Simulation summary

compound  space group  method  result
Bi₂CuNbO₆  P2₁/c  r2SCAN  mean Bader atomic volume of bismuth 18.0 Å3; mean Bader atomic volume of copper 13.7 Å3; mean Bader atomic volume of niobium 9.1 Å3; mean Bader atomic volume of oxygen 13.4 Å3
TiMoN  P4/nmm  r2SCAN  mean Bader atomic volume of titanium 8.4 Å3; mean Bader atomic volume of molybdenum 15.9 Å3; mean Bader atomic volume of nitrogen 11.0 Å3
NaBaAgGeS4  I-4  r2SCAN  mean Bader atomic volume of sodium 10.0 Å3; mean Bader atomic volume of silver 23.1 Å3; mean Bader atomic volume of barium 27.4 Å3; mean Bader atomic volume of germanium 12.6 Å3; mean Bader atomic volume of sulfur 30.6 Å3
Sr6PdN  C2/m  r²SCAN+rVV10  mean Bader atomic volume of strontium 38.0 Å3; mean Bader atomic volume of palladium 53.6 Å3; mean Bader atomic volume of nitrogen 23.6 Å3
Ga₅Ir₄Ru  P4/mmm  r2SCAN  mean Bader atomic volume of ruthenium 15.8 Å3; mean Bader atomic volume of iridium 18.0 Å3; mean Bader atomic volume of gallium 9.9 Å3
InO₆Sr₂W  P2₁/c  r²SCAN+U  mean Bader atomic volume of strontium 16.1 Å3; mean Bader atomic volume of indium 11.2 Å3; mean Bader atomic volume of tungsten 9.6 Å3; mean Bader atomic volume of oxygen 13.4 Å3
HfNi₅Si  P4/mmm  r2SCAN  mean Bader atomic volume of hafnium 12.0 Å3; mean Bader atomic volume of nickel 12.8 Å3; mean Bader atomic volume of silicon 10.8 Å3
ordered YSBr₀.₅Cl₀.₅  Pmm2  r²SCAN+rVV10  mean Bader atomic volume of yttrium 14.5 Å3; mean Bader atomic volume of sulfur 31.9 Å3; mean Bader atomic volume of bromine 39.3 Å3; mean Bader atomic volume of chlorine 33.5 Å3
InCmCl₆  C2  r²SCAN+rVV10  mean Bader atomic volume of indium 13.5 Å3; ⟨V_Bader⟩(Cm) 19.3 Å3; mean Bader atomic volume of chlorine 32.4 Å3
Sc₂Se₂Te  Immm  r²SCAN+rVV10  mean Bader atomic volume of scandium 11.0 Å3; mean Bader atomic volume of tellurium 44.0 Å3; mean Bader atomic volume of selenium 33.4 Å3
Bi₂Pd₄Pt  C2/m  r2SCAN  mean Bader atomic volume of palladium 17.8 Å3; mean Bader atomic volume of platinum 18.9 Å3; mean Bader atomic volume of bismuth 20.9 Å3
GeLiMg  Pmmn  r2SCAN  mean Bader atomic volume of lithium 3.7 Å3; mean Bader atomic volume of magnesium 6.9 Å3; mean Bader atomic volume of germanium 41.5 Å3
Cu₃La₂MgZn₄  P-4m2  r2SCAN  mean Bader atomic volume of lanthanum 23.0 Å3; mean Bader atomic volume of magnesium 7.3 Å3; mean Bader atomic volume of copper 19.3 Å3; mean Bader atomic volume of zinc 20.1 Å3
EuGe₂LaO₇  C2  r2SCAN  mean Bader atomic volume of lanthanum 19.6 Å3; mean Bader atomic volume of europium 16.0 Å3; mean Bader atomic volume of germanium 8.0 Å3; mean Bader atomic volume of oxygen 16.5 Å3
PtRhZn₆  Pmm2  r2SCAN  mean Bader atomic volume of rhodium 17.8 Å3; mean Bader atomic volume of platinum 20.2 Å3; mean Bader atomic volume of zinc 12.0 Å3
AgInTi  Cmcm  r2SCAN  mean Bader atomic volume of titanium 13.8 Å3; mean Bader atomic volume of silver 19.6 Å3; mean Bader atomic volume of indium 22.8 Å3
Sr2GaAl  P21/m  r2SCAN  mean Bader atomic volume of strontium 24.1 Å3; mean Bader atomic volume of gallium 44.4 Å3; mean Bader atomic volume of aluminum 37.5 Å3
Au₂InPtSr  Imm2  r2SCAN  mean Bader atomic volume of strontium 18.6 Å3; mean Bader atomic volume of platinum 25.4 Å3; mean Bader atomic volume of gold 25.3 Å3; mean Bader atomic volume of indium 19.2 Å3
InPt₉Ta₂  P4/mmm  r2SCAN  mean Bader atomic volume of tantalum 11.7 Å3; mean Bader atomic volume of platinum 17.0 Å3; mean Bader atomic volume of indium 13.5 Å3
Hf₂NSc₂Sn₂  I4/mmm  r2SCAN  mean Bader atomic volume of scandium 12.8 Å3; mean Bader atomic volume of hafnium 15.7 Å3; mean Bader atomic volume of tin 36.8 Å3; mean Bader atomic volume of nitrogen 12.3 Å3
AsGe₂Zr₅  I4/mcm  r2SCAN  mean Bader atomic volume of zirconium 17.2 Å3; mean Bader atomic volume of germanium 22.4 Å3; mean Bader atomic volume of arsenic 26.1 Å3
Ba4SiI4  C2/m  r²SCAN+rVV10  mean Bader atomic volume of barium 31.1 Å3; mean Bader atomic volume of silicon 53.3 Å3; mean Bader atomic volume of iodine 58.0 Å3
Al₃RuSi₂Zr₃  P-62m  r2SCAN  mean Bader atomic volume of zirconium 14.8 Å3; mean Bader atomic volume of ruthenium 31.0 Å3; mean Bader atomic volume of aluminum 8.4 Å3; mean Bader atomic volume of silicon 25.8 Å3
Ag₃Hf₃S₈  R-3m  r2SCAN  mean Bader atomic volume of silver 20.5 Å3; mean Bader atomic volume of hafnium 12.4 Å3; mean Bader atomic volume of sulfur 26.2 Å3
TaV4Ga3  Immm  r2SCAN  mean Bader atomic volume of tantalum 16.5 Å3; mean Bader atomic volume of vanadium 12.3 Å3; mean Bader atomic volume of gallium 16.4 Å3
Ag₃Mg₆Pt  P2₁/m  r2SCAN  mean Bader atomic volume of magnesium 6.6 Å3; mean Bader atomic volume of platinum 41.4 Å3; mean Bader atomic volume of silver 33.1 Å3
K2PuOs3O12  C2  r2SCAN  mean Bader atomic volume of potassium 23.3 Å3; mean Bader atomic volume of plutonium 15.1 Å3; mean Bader atomic volume of osmium 10.1 Å3; mean Bader atomic volume of oxygen 14.7 Å3
In₅LaRh  P4/mmm  r2SCAN  mean Bader atomic volume of lanthanum 22.9 Å3; mean Bader atomic volume of rhodium 22.0 Å3; mean Bader atomic volume of indium 24.8 Å3
In₆LaY₅  Immm  r2SCAN  mean Bader atomic volume of lanthanum 25.6 Å3; mean Bader atomic volume of yttrium 18.7 Å3; mean Bader atomic volume of indium 34.5 Å3
Fr2CoSe2  Ibam  r²SCAN+rVV10  mean Bader atomic volume of francium 43.7 Å3; mean Bader atomic volume of cobalt 13.8 Å3; mean Bader atomic volume of selenium 38.6 Å3
FeO₈P₂V  P1  r²SCAN+U  mean Bader atomic volume of iron 7.6 Å3; mean Bader atomic volume of vanadium 8.6 Å3; mean Bader atomic volume of phosphorus 2.8 Å3; mean Bader atomic volume of oxygen 14.9 Å3
C₁₄H₁₂N₂O₄S  P2₁  r²SCAN+rVV10  mean Bader atomic volume of carbon 10.5 Å3; mean Bader atomic volume of hydrogen 6.2 Å3; mean Bader atomic volume of oxygen 17.4 Å3; mean Bader atomic volume of nitrogen 10.0 Å3; mean Bader atomic volume of sulfur 5.8 Å3